Calculated properties

## LiZr8CoPd8Pb8 [No. 216]
r2SCAN meta-GGA results
density: 10.06 g/cm³
cohesive energy: 4.66 eV/atom
states at Fermi level: 0.233 per eV per atom

## TiCu4As2P2 [No. 156]
r2SCAN+rVV10 results
density: 6.20 g/cm³
energy above competing phases: 27 meV/atom
cohesive energy: 4.16 eV/atom
states at Fermi level: 0.28 per eV per atom

## LaGeO2(PO4) [No. 4]
r2SCAN+rVV10 results
density: 4.84 g/cm³
energy above competing phases: 182 meV/atom
cohesive energy: 5.90 eV/atom

## Bi3ZrIr4O14 [No. 166]
r2SCAN meta-GGA results
density: 10.62 g/cm³
cohesive energy: 5.07 eV/atom
states at Fermi level: 0.364 per eV per atom

## Fe2SnGe [P-3m1]
r2SCAN meta-GGA results
density: 6.38 g/cm³
energy above competing phases: 74 meV/atom
cohesive energy: 4.09 eV/atom
states at Fermi level: 0.39 per eV per atom

## MnCoB [No. 62]
DFT (PBEsol) results
density: 7.87 g/cm³
energy above competing phases: 21 meV/atom
states at Fermi level: 0.34 per eV per atom

## Ni2Pt7 [No. 162]
r2SCAN meta-GGA results
density: 18.79 g/cm³
energy above competing phases: -3 meV/atom
cohesive energy: 5.55 eV/atom
states at Fermi level: 0.65 per eV per atom

## CaSn2Se4F2 [No. 12]
r2SCAN meta-GGA results
density: 4.31 g/cm³
energy above competing phases: 251 meV/atom
cohesive energy: 3.72 eV/atom

## In2CrTe6 [No. 15]
r2SCAN+rVV10 results
density: 5.93 g/cm³
energy above competing phases: 69 meV/atom
cohesive energy: 2.97 eV/atom

## AsSeS [No. 12]
optB86b-vdW results
density: 4.59 g/cm³
energy above competing phases: 78 meV/atom

## Li4Ba4TiB30 [No. 83]
r2SCAN meta-GGA results
density: 3.99 g/cm³
cohesive energy: 5.61 eV/atom
states at Fermi level: 0.086 per eV per atom

## ZnTa2N4 [P4122]
r2SCAN meta-GGA results
density: 9.66 g/cm³
energy above competing phases: 149 meV/atom
cohesive energy: 6.09 eV/atom

## Co3Ni24Ge5 [No. 221]
r2SCAN meta-GGA results
density: 9.28 g/cm³
energy above competing phases: 33 meV/atom
cohesive energy: 4.66 eV/atom
states at Fermi level: 0.81 per eV per atom

## Ti2Ga2N [Cm]
r2SCAN meta-GGA results
density: 6.13 g/cm³
states at Fermi level: 0.33 per eV per atom

## MgMnTc2O6 [No. 146]
r2SCAN+U results
density: 5.60 g/cm³
energy above competing phases: 15 meV/atom

## CuMg3O4 [No. 65]
r2SCAN+U results
density: 4.42 g/cm³
energy above competing phases: 38 meV/atom